## Si diffusion along the coincidence interface of Ir(111) with Ti-terminated TiN(111), matched at 16:13 surface cells, rotated by 13.9°, TiN strained by 0.8% and 0.8%
r²SCAN results
remark: this method missed its lab check; an idealized interface; metastable, as the host can rebuild around the defect
migration barrier of the pair of substitutional Si and a vacancy on Ir sites (along [-101]): 1.98 eV
migration barrier of the pair of substitutional Si and a vacancy on Ir sites (along [1-21]): 1.98 eV